Simulation summary

Formula & Case & Theory & Remark & Binding energy (positive if bound) relative to interstitial H 5.6 Å into the amorphous HfO2 (Fermi level at the VBM of monolayer WS2) [eV] & Binding energy (positive if bound) relative to interstitial H 5.6 Å into the amorphous HfO2 (Fermi level at mid-gap of monolayer WS2) [eV] & Binding energy (positive if bound) relative to interstitial H 5.6 Å into the amorphous HfO2 (Fermi level at the CBM of monolayer WS2) [eV] \\
\hline
an O dangling bond (backed by one Hf) with added H near the interface of amorphous HfO2 on monolayer WS2 & 2.0 Å into the amorphous HfO2 from interface 1 & HSE06+D3(BJ) & one site in one model; a lower structure may be missing; not checked against measurements & 0.38 & 1.26 & 1.26 \\